First-principles data

Within r²SCAN, MoTaN₂ in No. 25 (Pmm2 ordering, 33% unlike pairs) is found to have a volume of 10 Å³ per atom. Within LDA, Zr4ZnC2Bi in P-6m2 is found to have a volume of 17 Å³ per atom. V₆GePb in No. 200 (at 6 GPa) was studied in MVS, where its computed band gap Eg equals 0.0 eV. AlHg₄Hf₅ in No. 123 was studied in PBEsol, where its average DOS within approximately ±0.2 eV of the Fermi level equals 0.825 states/eV per atom. Within HSE06, Ga3Al4P6As in R3m (+3.6% biaxial strain in the (0001) plane, other dimensions held) is found to have a mean distance to the closest neighbouring atom of 2.400 angstrom, a distance from arsenic to the closest atom in its first coordination shell of 2.469 angstrom and a distance from arsenic to the furthest atom in its first coordination sphere of 2.478 angstrom. Within SevenNet-l3i5 (machine-learned potential), LiNbO3-type ZnGeO3 in R3c is found to have a formation energy per atom of -1.5 eV atom⁻¹. Within r²SCAN, AgEuSF in No. 129 is found to have a spin polarisation of the electronic states near the Fermi level of 98.24 % and a maximum spin magnetic moment on a single atom of 6.509 μB. C₄H₁₀Cl₂N₁₀Zn in No. 15 was studied in r²SCAN (remark: doubtful), where its harmonic mean of the directional hole effective masses equals 7.938 m0. Within optB88-vdW, NiPd₃Ti₂Ge₃ in No. 38 is found to have an average DOS within approximately ±0.2 eV of the Fermi level of 0.942 states/eV per atom. Within PET-OMat-S (machine-learned potential), MgCr2O4 in Fd-3m (remark: not the ground state) is found to have a bulk modulus of 167 GPa. As measured, it has a bulk modulus of 189 GPa (spinel). Within AM05, Ni₂Co₃RuTa₂ in No. 65 is found to have a magnetic moment per atom of 0.3 μ_B/atom. Within r²SCAN, 21H-SiC ((0001) plane strained biaxially by -1.5%) is found to have a lattice parameter along the a axis of 3.033 angstrom, a unit cell dimension c of 53.01 angstrom, a crystallographic density Dx of 3.312 g/cm³, a mean distance to the closest neighbouring atom of 1.864 angstrom, a distance from carbon to the closest atom in its first coordination shell of 1.863 angstrom and a distance from carbon to the furthest atom in its first coordination sphere of 1.889 angstrom. As measured, unstrained SiC (19H, P3m1) has a = 3.08, c = 47.85 Å. As measured, unstrained SiC (mixed 4H and 6H, P63mc) has a density of 3.21 g/cm³ (ceramic, sintered with 1.5 wt% C added, about 0.6 wt% O in powder).